tetragonal TaCu intermetallic [No. 129] was studied in LDA, where its density of states N(E) averaged over approximately EF ± 0.2 eV equals 0.928 states/eV per atom and its Fermi-surface average of vF equals 3.092 10⁵ m/s.
Within r2SCAN+rVV10, orthorhombic IrAg intermetallic [No. 65] is found to have a density of states N(E) averaged over approximately EF ± 0.2 eV of 1.053 states/eV per atom and a Fermi-surface average of vF of 3.817 10⁵ m/s.
Within LDA, monoclinic AgInCuSn intermetallic [No. 6] (+2.4% biaxial strain in the (001) plane) is found to have a density of states N(E) averaged over approximately EF ± 0.2 eV of 0.341 states/eV per atom, a strain-induced change in total energy of 5.854 meV/atom and a mean biaxial stress (tension positive) of 2.148 GPa.
tetragonal Co2Ir intermetallic [No. 139] was studied in r2SCAN (remark: not the ground state), where its density of states N(E) averaged over approximately EF ± 0.2 eV equals 0.951 states/eV per atom, its Fermi-surface average of vF equals 4.237 10⁵ m/s, its DOS spin polarization near EF equals -46.72 % and its maximum atom-resolved spin moment equals 1.996 μB.